DFT results

LDA predicts that a (100)-oriented surface of LaAg5Zn7 (C2) (4.6 Å thick layer) has a work function of 4.47 eV.